{"compound": "H8 I6 P2 Re1", "space_group": "Fm-3m, no. 225", "method": "r2SCAN+rVV10", "max. atomic moment [μB]": 2.13, "net magnetization [T]": 0.00, "E(lowest non-FM order) − E(FM) [meV per magnetic atom]": -11}
{"compound": "Mn2 O6 W1", "space_group": "P-31c, no. 163", "method": "r2SCAN+rVV10", "max. atomic moment [μB]": 4.04, "net magnetization [T]": 0.25, "E(lowest non-FM order) − E(FM) [meV per magnetic atom]": -69}
{"compound": "lithium nickel oxide (LiNiO2)", "space_group": "P-1, no. 2", "method": "r2SCAN+U", "max. atomic moment [μB]": 1.17}
{"compound": "Mn2 O9 Zn7", "space_group": "Cm, no. 8", "method": "r2SCAN+U", "max. atomic moment [μB]": 3.99, "net magnetization [T]": 0.00, "E(lowest non-FM order) − E(FM) [meV per magnetic atom]": -88}
{"compound": "Cs1 Fe2 O8 P2", "space_group": "I-4, no. 82", "method": "r2SCAN", "max. atomic moment [μB]": 3.54, "net magnetization [T]": 0.00, "spin polarization ratio at the Fermi energy (absolute value) [%]": 0.0, "E(lowest non-FM order) − E(FM) [meV per magnetic atom]": -12}
{"compound": "O6 Os1 Pb2 Zn1", "space_group": "C2/m, no. 12", "method": "r2SCAN", "max. atomic moment [μB]": 0.95, "net magnetization [T]": 0.19, "spin polarization ratio at the Fermi energy (absolute value) [%]": 100, "E(lowest non-FM order) − E(FM) [meV per magnetic atom]": 28}
{"compound": "Ba5 Ga5 Pt1", "space_group": "P-6m2, no. 187", "method": "r2SCAN", "max. atomic moment [μB]": 0.07, "net magnetization [T]": 0.03, "spin polarization ratio at the Fermi energy (absolute value) [%]": 24}
{"compound": "Al3 Mo1 O6", "space_group": "Pna21, no. 33", "method": "r2SCAN+U", "max. atomic moment [μB]": 1.54, "net magnetization [T]": 0.00}
{"compound": "C2 Cr2 Ta1", "space_group": "Cmcm, no. 63", "method": "r2SCAN", "max. atomic moment [μB]": 2.10, "net magnetization [T]": 0.00, "spin polarization ratio at the Fermi energy (absolute value) [%]": 0.0, "E(lowest non-FM order) − E(FM) [meV per magnetic atom]": -138.3}
{"compound": "KNi2TeS", "space_group": "I4mm", "method": "r2SCAN", "remark": "the magnetic order is undecided", "max. atomic moment [μB]": 0.77, "net magnetization [T]": 0.19, "spin polarization ratio at the Fermi energy (absolute value) [%]": 41, "E(lowest non-FM order) − E(FM) [meV per magnetic atom]": 3}
{"compound": "ordered SrMnSb0.5As1.5", "space_group": "Imm2, no. 44", "method": "r2SCAN", "max. atomic moment [μB]": 3.96, "net magnetization [T]": 0.00, "E(lowest non-FM order) − E(FM) [meV per magnetic atom]": -438}
{"compound": "Mn4 Mo3 O13", "space_group": "R3, no. 146", "method": "r2SCAN+U", "max. atomic moment [μB]": 4.02, "net magnetization [T]": 0.00, "E(lowest non-FM order) − E(FM) [meV per magnetic atom]": -18}
{"compound": "F8 Mn3", "space_group": "P-1, no. 2", "method": "r2SCAN", "max. atomic moment [μB]": 3.98, "net magnetization [T]": 1.03, "E(lowest non-FM order) − E(FM) [meV per magnetic atom]": 3}
{"compound": "Cl6 Mn1 Mo1", "space_group": "R-3, no. 148", "method": "r2SCAN+rVV10", "max. atomic moment [μB]": 4.36, "net magnetization [T]": 0.20, "spin polarization ratio at the Fermi energy (absolute value) [%]": 100}
{"compound": "perovskite potassium vanadium trifluoride", "method": "PBE", "max. atomic moment [μB]": 2.20, "net magnetization [T]": 0.00, "E(lowest non-FM order) − E(FM) [meV per magnetic atom]": -63}
{"compound": "Co1 Lu4 Mn1 O8", "space_group": "P2/m, no. 10", "method": "r2SCAN+U", "remark": "the magnetic order is undecided", "max. atomic moment [μB]": 4.20, "net magnetization [T]": 0.00, "E(lowest non-FM order) − E(FM) [meV per magnetic atom]": -2.7}
{"compound": "MnFe3", "space_group": "P4/mmm", "method": "r2SCAN", "max. atomic moment [μB]": 3.38, "net magnetization [T]": 1.20, "spin polarization ratio at the Fermi energy (absolute value) [%]": 42, "E(lowest non-FM order) − E(FM) [meV per magnetic atom]": -44.4}
{"compound": "Cr1 Fe1 Mn1 O4", "space_group": "Imma, no. 74", "method": "r2SCAN", "max. atomic moment [μB]": 3.87, "net magnetization [T]": 0.47, "E(lowest non-FM order) − E(FM) [meV per magnetic atom]": -268.1, "experimental value": "Cr1 Fe1 Mn1 O4 (spinel, Fd-3m): saturation moment per atom 0.0357 μB"}
{"compound": "Ba3 H2 Mn2 O7", "space_group": "C2, no. 5", "method": "r2SCAN+rVV10", "max. atomic moment [μB]": 3.11, "net magnetization [T]": 0.00, "E(lowest non-FM order) − E(FM) [meV per magnetic atom]": -33}
{"compound": "Na1 Nb2 O4", "space_group": "Pmm2, no. 25", "method": "r2SCAN", "remark": "the magnetic order is undecided", "max. atomic moment [μB]": 0.10, "net magnetization [T]": 0.04, "spin polarization ratio at the Fermi energy (absolute value) [%]": 37, "E(lowest non-FM order) − E(FM) [meV per magnetic atom]": 0.0}
{"compound": "Li3MnO4", "space_group": "Pmn21", "method": "PBE", "max. atomic moment [μB]": 1.40, "net magnetization [T]": 0.00, "E(lowest non-FM order) − E(FM) [meV per magnetic atom]": 0.0}
{"compound": "F7 Ir1 K1", "space_group": "R3, no. 146", "method": "r2SCAN", "max. atomic moment [μB]": 1.09, "net magnetization [T]": 0.25, "E(lowest non-FM order) − E(FM) [meV per magnetic atom]": 2}
{"compound": "NiF", "space_group": "I-4m2", "method": "r2SCAN", "max. atomic moment [μB]": 1.15, "net magnetization [T]": 0.64, "spin polarization ratio at the Fermi energy (absolute value) [%]": 76, "E(lowest non-FM order) − E(FM) [meV per magnetic atom]": 5}
{"compound": "Fe1 O6 Sb1 Sr2", "space_group": "C2/m, no. 12", "method": "r2SCAN+U", "max. atomic moment [μB]": 4.01, "net magnetization [T]": 0.00, "E(lowest non-FM order) − E(FM) [meV per magnetic atom]": -43}
{"compound": "Ba5 Fe2 O6 Po2", "space_group": "I4/mmm, no. 139", "method": "r2SCAN", "max. atomic moment [μB]": 3.60, "net magnetization [T]": 0.00, "spin polarization ratio at the Fermi energy (absolute value) [%]": 0.0, "E(lowest non-FM order) − E(FM) [meV per magnetic atom]": -145}
{"compound": "Be1 Gd1 Si1", "space_group": "I41md, no. 109", "method": "r2SCAN", "max. atomic moment [μB]": 7.19, "net magnetization [T]": 1.65, "spin polarization ratio at the Fermi energy (absolute value) [%]": 45, "E(lowest non-FM order) − E(FM) [meV per magnetic atom]": 4}
{"compound": "B2 Mn2 Ni1 O6", "space_group": "P21212, no. 18", "method": "r2SCAN+U", "max. atomic moment [μB]": 4.24, "net magnetization [T]": 0.00, "E(lowest non-FM order) − E(FM) [meV per magnetic atom]": -12.5}
{"compound": "Cr2 O6 V1", "space_group": "Cm, no. 8", "method": "r2SCAN+U", "max. atomic moment [μB]": 2.14, "net magnetization [T]": 0.67, "spin polarization ratio at the Fermi energy (absolute value) [%]": 100, "E(lowest non-FM order) − E(FM) [meV per magnetic atom]": 8}
{"compound": "ordered K0.5Li0.5FeO2", "space_group": "P6322, no. 182", "method": "r2SCAN", "max. atomic moment [μB]": 3.48, "net magnetization [T]": 0.00, "E(lowest non-FM order) − E(FM) [meV per magnetic atom]": -464}
{"compound": "Co1 H6 V2", "space_group": "Immm, no. 71", "method": "r2SCAN", "max. atomic moment [μB]": 1.32, "net magnetization [T]": 0.00, "spin polarization ratio at the Fermi energy (absolute value) [%]": 0.0}
{"compound": "Rb2ZnCrF6", "space_group": "P4/mmm", "method": "PBEsol", "remark": "the magnetic order is undecided", "max. atomic moment [μB]": 3.16, "net magnetization [T]": 0.33, "spin polarization ratio at the Fermi energy (absolute value) [%]": 98, "E(lowest non-FM order) − E(FM) [meV per magnetic atom]": 0.0}
{"compound": "F6 Fe1 Ra1", "space_group": "C2/m, no. 12", "method": "r2SCAN+U", "remark": "the magnetic order is undecided", "max. atomic moment [μB]": 3.30, "net magnetization [T]": 0.39, "E(lowest non-FM order) − E(FM) [meV per magnetic atom]": 0.0}